First-principles data

## SmSF (001) [P4/nmm] with a SnF4 (001) [I4/mmm] overlayer, lattice match 2
r2SCAN+rVV10 with HSE06 band edges results
remark: 4f levels left out
ΔEv (film relative to the substrate): -3.48 eV
ΔEc (film relative to the substrate): 0.0207 eV

## P4/nmm SnO(001) on P2/c Lu2WO6(100)
r2SCAN+rVV10 with HSE06 band edges results
ΔEv (film relative to the substrate): 3.55 eV
ΔEc (film relative to the substrate): -0.951 eV

## InGaO3 (10-12) [P6_3/mmc] with a NaI (100) [Fm-3m] overlayer
r2SCAN+rVV10 with HSE06 band edges results
ΔEv (film relative to the substrate): 1.47 eV
ΔEc (film relative to the substrate): 2.64 eV

## P42/mnm MgF2(101) on P-3m1 CaMg2Bi2(0001), fit 2
r2SCAN+rVV10 with HSE06 band edges results
ΔEv (film relative to the substrate): -7.56 eV
ΔEc (film relative to the substrate): 1.50 eV